PBEsol run on Ca₂PdZn₇ (#21) (remark: doubtful) finished: density of states within about 0.4 eV of the Fermi level = 0.397 states/eV per atom
MS-PBEl run on (1 0 0)-oriented Cu₃Sn surface (#139), thickness t = 9.6 Å finished: calculated band gap = 0.00 eV [experiment: bulk Cu3Sn (phase not stated): band gap = 0 eV (a metal, no gap)]
optPBE-vdW run on RuRh4Al5 (P4/mmm), (101) surface, 5.8 Å film finished: work function = 4.23 eV
PBEsol run on SrLaTi₂O₆ (#31), N on the O site (NO) (site 3 of 4), site fraction 1/24 finished: density of states within about 0.4 eV of the Fermi level = 0.248 states/eV per atom
PBEsol run on Sc₄Ag₂InAl (#166), neutral In on the Ag site (InAg), 32 atoms/cell finished: density of states within about 0.4 eV of the Fermi level = 0.838 states/eV per atom
HSE06 run on ordered Mg₀.₅Cd₀.₅Te (#8) finished: calculated smallest direct gap = 2.321 eV
SOGGA run on Fr2HCl (R-3m), neutral Fr interstitial, 28-atom cell, from the pure elements (remark: doubtful: it includes the strain energy of another functional's geometry) finished: formation energy = 1.76 eV
PBEsol+DMFT run on CoPt4Ni4 (I4/mmm) finished: largest lasting moment of a d shell in the paramagnet = 1.346 μB, largest instantaneous moment of a d shell = 1.806 μB, mass enhancement of the quasiparticles = 2.196